Simulation summary

N segregated at the Σ5 (210)[001] symmetric tilt grain boundary in bcc Mo, preferred interstitial site, areal solute density 1/0.89 nm⁻² by DFT (r2SCAN) (remark: this method missed its lab check) -> solute binding energy relative to an interstitial site in bulk Mo, negative if bound -2.26 eV